crystal, space group, method, remark, ΔE_f [eV per atom]
gold tin indium antimonide AuSn₄InSb₄, #3, r2SCAN, doubtful: it includes the strain energy of another functional's geometry, 0.1
Hg4Mg3Se2Te5, R3m, HSE06, doubtful: it includes the strain energy of another functional's geometry, -0.6
W-Fe-Co compound W₃FeCo₄, #139, MACE-MPA-0 (machine-learned potential), -, 0.0
C₆H₁₄N₄O₄Te₂, #2, HSE06+D3(BJ), doubtful: it includes the strain energy of another functional's geometry, -0.3